Simulation summary

A Zn atom (bonded to 4 O; to 6 O without the defect; 2.44 Å from the defect) at interstitial H (charge +1; as a hydroxyl; nearest metals Zn at 2.4 Å, Zn at 2.4 Å, In at 2.7 Å, In at 2.8 Å and In at 2.8 Å) in amorphous In-Ga-Zn oxide (In:Ga:Zn = 2:1:3) was studied in LAK on r2SCAN geometries (remark: such values missed their lab check; a learned potential made the glass), where its zinc-67 quadrupolar coupling C_Q equals 23.0 MHz.

An O atom (bonded to 1 In, 1 Ga and 1 Zn; 3.76 Å from the defect) at an O vacancy holding one H (charge -1; as H on metal; the missing O was bonded to 3 In; nearest metals In at 2.0 Å, In at 2.6 Å, In at 2.9 Å, Zn at 3.1 Å and In at 3.6 Å) in low-density amorphous InGaZnO$_{4}$ (4.75 g/cm³) was studied in DFT (r2SCAN) (remark: such values missed their lab check; a learned potential made the glass; metals trap two of the electrons, and in HSE06 such forms are almost never as stable as charge +1), where its ¹⁷O quadrupole coupling constant (C_Q) equals 5.02 MHz and its quadrupolar asymmetry parameter η$_{Q}$ equals 0.25.

tetragonal (P42/nmc) ZrO$_{2}$:Y,F with Y at a cation-site fraction of 6.25% and F at an anion-site fraction of 3.12% (zero stress, one Zr$_{30}$Y$_{2}$O$_{62}$F$_{2}$ special quasirandom structure (SQS)) was studied in DFT (PBEsol) (remark: the same calculation in r2SCAN+rVV10 missed its lab check), where its average clamped static dielectric constant equals 51.6, its lowest principal clamped static permittivity ε^S equals 20.4, its middle eigenvalue of the static dielectric tensor at fixed strain equals 65.5 and its largest principal low-frequency dielectric constant, clamped (fixed strain) equals 68.8.

An ordered monolayer of the amine C6H7N (R-NH2 → RNH2*, R = phenyl) on TiO$_{2}$(101) (anatase, clean surface) was studied in optB88-vdW on rev-vdW-DF2 geometries (remark: not checked against measurements; a small difference, which magnifies errors), where its grafting energy per additional molecule between grafting densities of 2.58 and 3.45 nm⁻² (negative = favourable) equals -1.5 eV and its grafting energy per additional molecule between grafting densities of 3.45 and 5.17 nm⁻² (negative = favourable) equals -0.5 eV.

A $\mathrm{Fe_{Ge}}$ center in quartz-type GeO$_{2}$ was studied in hybrid DFT (HSE06) (remark: less sure for a partly filled d or f shell; the host's gap may be too narrow; this method missed its lab check), where its (0/1+) CTL above the VBM equals 1.09 eV, its (0/1+) CTL below the CBM equals 4.77 eV, its (1-/0) CTL above the VBM equals 2.45 eV and its (1-/0) CTL below the CBM equals 3.40 eV.

Within HSE06 ΔSCF on r2SCAN geometries, an In atom (neighbours O at 2.05, 2.15, 2.16 and 2.18 Å; H at 1.84 Å; nearest metal In at 3.21 Å; 1.84 Å from the defect) at interstitial H (charge -1; as H on metal; nearest metals In at 1.8 Å, In at 1.9 Å, Ga at 3.1 Å, Ga at 3.3 Å and In at 3.3 Å) in a-InGaZnO (In:Ga:Zn = 10:1:1) (remark: not checked against measurements; a learned potential made the glass; usually not the lowest form at this charge; includes a lasting rearrangement of the glass; without the cell's charged background, about 0.2 eV higher per unit of positive charge) is found to have a ΔBE(In 3d) relative to the In mean in the defect-free film of -0.17 eV.

Within transition-state theory on HSE06-D3(BJ)//r2SCAN+rVV10, the reaction O-H* + EtI → O-C2H5* + HI (EtI = iodoethane) on a-SiO$_{2}$ with a surface OH coverage of 4.1 per nm² (1.45 nm² slab cell, gas phase at 10 Pa) (remark: r2SCAN+rVV10 missed its lab check on sticking probabilities; one patch of a glass that a learned potential made; the slab has a lower form) is found to have an Arrhenius parameter E$_{a}$ for the rate constant from the adsorbed state at 250 °C of 2.16 eV, a log10[k(250 °C)/s⁻¹] for the adsorbed precursor state reacting of -7.9, a log10 k$_{r}$ (reverse reaction, k$_{r}$ in s⁻¹) at 250 °C of -2.5 and a log10 γ (γ = reaction probability per collision) at 250 °C of -16.7.

Within PBE0-D3(BJ) on r2SCAN+rVV10 geometries, the reaction Na-O + H2O → Na-OH + H-O of one molecule with one Na-O bond in amorphous Na2Si2O5 (at one 2.2 Å bond picked as typical, with the attacked Na bonded to 6 O, and the leaving O to 1 Si and 3 Na at angles of 93°, 103° and 124° to the bond) (remark: a learned potential made the glass) is found to have a calculated E$_{g}$(Γ) before the molecule arrives of 6.20 eV and a calculated E$_{g}$(Γ) of the cell in the reactant complex of 6.18 eV.

a 5-layer stack of BN in Ab Bc Ab Ca Ab stacking (stacking sequence read from the bottom up, capital letters denote anions) was studied in optB86b-vdW (remark: not checked against measurements), where its interlayer distance between the facing atomic planes of layers 1 and 2 from the bottom equals 3.258 Å, its interlayer distance between the facing atomic planes of layers 2 and 3 from the bottom equals 3.250 Å, its interlayer distance between the facing atomic planes of layers 3 and 4 from the bottom equals 3.247 Å and its interlayer distance between the facing atomic planes of layers 4 and 5 from the bottom equals 3.255 Å.

the gas-phase reaction ZnMe(OCH2CF3) → ZnMe + OCH2CF3 was studied in r2SCAN-D4//PBE0-D3(BJ) (remark: not checked against measurements), where its bond dissociation enthalpy at 298 K equals 370.6 kJ mol⁻¹.

Within PBEsol on rescaled r2SCAN geometries (VASP), yttrium on an indium site at a coherent twin boundary (CTB) on (111) in InP (F$\bar{4}$3m) (rotational twin, charge state 0) (remark: not checked against measurements) is found to have a ΔE$_{seg}$ (site adjacent to the fault plane, nearest position, negative = segregation favored) of -0.049 eV and an E$_{seg}$ at the most stable site near the fault, negative for binding of -0.048 eV.

Within hybrid DFT (HSE06), a $\mathrm{Ga_{Hf}}$ center in ZrHfO$_{4}$ (Pc) (overall spin moment 2 μB when the defect charge is +1, 1 μB when it is 0, metastable arrangement when it is 0) (remark: the same atoms are lower as another defect; the host also self-traps holes; from an extrapolated curve; such barriers missed their lab check, and real ones can be far lower) is found to have a classical hole-capture energy barrier from the crossing of the configuration-coordinate curves, initial charge 0 of 0.06 eV and a hole capture barrier from Marcus theory (initial charge state 0) of 0.06 eV.

A $\mathrm{Cr_{Mg}}$ center in Al$_{2}$MgO$_{4}$ spinel was studied in G0W0@r2SCAN + r2SCAN relaxation energies (remark: less sure for a partly filled d or f shell; a charge may not be stable; an unsure finite-size correction; the carriers may be the host's own; the host's gap may be too narrow; not converged with the cell's size; not checked against measurements), where its (3+/4+) CTL above the VBM equals 0.62 eV.

Within DD-PBE0 on HSE06 geometries, a $\mathrm{Sc_{Si}}$ center in diamond cubic Si (Fd$\bar{3}$m) (charge 0, spin 1/2, about Cs symmetry, nucleus: Si with 4 Si at 2.35 to 2.36 Å, 3.39 Å from the atom with the most spin, mean of 3 alike) (remark: sensitive to the k-mesh; rough, as it's sensitive to the k-mesh; the isotropic part lacks core polarization) is found to have a Fermi-contact hyperfine coupling a for silicon-29 of -16.7 MHz and an A$_{dip}$(²⁹Si) (A∥ = A$_{iso}$ + 2A_dip) of -3.95 MHz.

Within hybrid DFT (HSE06), a $\mathrm{Ag_{Al}}$ center in alpha-Al$_{2}$O$_{3}$ (relaxed off-site Ag configuration, -2 charge state) is found to have a smallest eigenvalue of the on-site force-constant matrix of Ag of 5.3 eV/Å², an on-site IFC of Ag (intermediate axis) of 19.2 eV/Å² and an Ag self-force constant along the stiffest principal axis of 19.2 eV/Å².

Within DFT (PBEsol), a $\mathrm{Mo_{Hf}}$ center in monoclinic HfO$_{2}$ (P2$_{1}$/c) (net charge +2 e) is found to have a shortest Mo–O interatomic distance of 1.85 Å, a spring constant for stretching between molybdenum and the closest oxygen atom of 14.1 eV/Å², a distance between Mo and its 2nd closest neighboring O atom of 1.87 Å, a radial Mo–O force constant k$_{r}$ (2nd closest neighbouring O atom) of 11.1 eV/Å², a separation between molybdenum and its 3rd closest neighbouring oxygen atom of 1.97 Å and a Mo–O stretching force constant for the 3rd nearest O atom of 6.2 eV/Å².

Within DFT-LDA, a (111) superlattice of perovskite SrTiO3 and LaAlO3 (1 and 1 cation planes in turn, stress-free, space group I-4) (remark: not checked against measurements) is found to have a calculated energy gap of 3.1 eV.

Within ωB97X-D3(BJ), gaseous V(O)H2⁻ (triplet, anion of: dihydridooxovanadium) is found to have a harmonic wave number ν̃ of vibration 1 of 6 in order of increasing energy of 408 cm^-1, a harmonic wave number ν̃ of vibration 2 of 6 in order of increasing energy of 447 cm^-1, a harmonic wave number ν̃ of vibration 3 of 6 in order of increasing energy of 593 cm^-1, a harmonic wave number ν̃ of vibration 4 of 6 in order of increasing energy of 1027 cm^-1, a harmonic wave number ν̃ of vibration 5 of 6 in order of increasing energy of 1412 cm^-1 and a harmonic wave number ν̃ of vibration 6 of 6 in order of increasing energy of 1442 cm^-1.

the gas-phase dissociative electron attachment e⁻ + RhCp(CO)(OH2) → Rh(CO)(OH2)⁻ + Cp was studied in PBE0-D3(BJ)//ωB97X-D3(BJ) (remark: not checked against measurements), where its minimum energy thermochemically required for the reaction at 0 K equals 1.69 eV.

The reaction [C5HF6O2]* + Hf(NMe2)4 → NMe2* + [C5HF6O2]Hf(NMe2)3 (Hf(NMe2)4 = tetrakis(dimethylamido)hafnium) at a full inhibitor layer of hexafluoroacetylacetone (enol) (bound by Hhfac + NH2* → C5HO2F6* + NH3; 1.7 per nm²), less one molecule per cell, on amorphous Si3N4 with 4.3 NH2 and 4.3 NH per nm² (1.16 nm² cell, gas at 10 Pa) was studied in transition-state theory on rev-vdW-DF2//r2SCAN+rVV10 (remark: not checked against measurements; from a constrained structure, not a true saddle; its edge-sharing tetrahedra may be unusually reactive; one patch of a glass that a learned potential made; the slab has a lower form; with estimated vibrations), where its log10 of the net rate per site in s⁻¹ at 150 °C, ignoring competing reactions equals -24.7, its log10 of the net rate per site in s⁻¹ at 250 °C, ignoring competing reactions equals -20.8 and its log10 of the net rate per site in s⁻¹ at 350 °C, ignoring competing reactions equals -18.2.

the gas-phase dissociative electron attachment e⁻ + SiF2(NEtMe) → SiF(NEtMe)⁻ + F was studied in ωB97M-V//ωB97X-D3(BJ) (remark: not checked against measurements), where its minimum energy thermochemically required for the reaction at 0 K equals 4.69 eV.

The reaction SnCl2(g) → SnCl2* (addition to dangling bonds; the Sn atom bridges the two sites) at the two atoms of one dimer (bare Ge and bare Ge) on otherwise passivated Si(001)-(2×1):H surface (lateral cell size 2.36 nm²) was studied in r2SCAN+rVV10 (remark: one of the step's bonds has already formed), where its change in zero-point energy upon adsorption, before any reaction equals 0.02 eV.

Within hybrid DFT (HSE06), an O vacancy near the interface of amorphous Al2O3 on amorphous In3GaZn2O8 (2.6 Å into the amorphous In3GaZn2O8 from interface 1, total charge +2, reaction: among the atoms of H in the O vacancy + H on a nearby anion, a step that breaks In-H, Zn-H and O-H and forms In-H and O-H) (remark: one path at one site in one model; a more direct path may be much lower; not checked against measurements) is found to have a forward energy barrier of 1.96 eV and an E$_{TS}$ − E$_{FS}$ of 1.86 eV.

Within RPBE//rev-vdW-DF2, CH$_{2}$NC adsorbed on the Ni (111) facet (remark: the same calculation in rev-vdW-DF2 missed its lab check) is found to have a formation energy w.r.t. CH$_{4}$(g) + NH$_{3}$(g) + H$_{2}$(g) of 3.94 eV.